AlGaIn2Sb4 in P-42m; MACE-MPA-0 (machine-learned potential); lowest zone-centre optic mode frequency (negative when imaginary) 43.26 1/cm
hexagonal cadmium monosulfide, ε_biax = -1% in the (10-10) plane; vdW-DF-cx; lowest zone-centre optic mode frequency (negative when imaginary) 32.58 1/cm
Cu2LiNaSe2 in P4mm; PW91; lowest zone-centre optic mode frequency (negative when imaginary) 73.72 1/cm
Au2LiNaSe2 in P4mm; WC; lowest zone-centre optic mode frequency (negative when imaginary) -68.61 1/cm
In3PAs2 in I-4m2; LDA; lowest zone-centre optic mode frequency (negative when imaginary) 49.48 1/cm
Bi2SbTe2S in P-3m1; LDA; lowest zone-centre optic mode frequency (negative when imaginary) 54.36 1/cm
Al3Zn in Pm-3m; SevenNet-l3i5 (machine-learned potential); lowest zone-centre optic mode frequency (negative when imaginary) 81.73 1/cm
rock salt titanium(IV) carbide, ε_[001] = -2%, uniaxial; PBE; lowest zone-centre optic mode frequency (negative when imaginary) 505.8 1/cm
MoNi in P4/mmm, +1.6% biaxial strain in the (001) plane, other dimensions held; MACE-MPA-0 (machine-learned potential); lowest zone-centre optic mode frequency (negative when imaginary) 90.00 1/cm
Hf2ZrTiO8 in Cmmm; PBEsol; lowest zone-centre optic mode frequency (negative when imaginary) 80.85 1/cm; relative permittivity εr (electronic contribution, averaged over directions) 5.521; static refractive index n(0) averaged over directions 2.350
Al2PSb in R3m; PET-OMat-S (machine-learned potential); lowest zone-centre optic mode frequency (negative when imaginary) 66.55 1/cm
AlCuF4 in R-3m; SevenNet-0 (machine-learned potential); lowest zone-centre optic mode frequency (negative when imaginary) -223.4 1/cm